DFT results

With PBEsol, we obtain for B2 rhodium aluminide a K_0 of 212 GPa.
Calculations on InLiTl2Cl6 in P4/mmm, No. 123 with PET-OMat-S (machine-learned potential) yield a V/N of 28.0 Å^3/atom.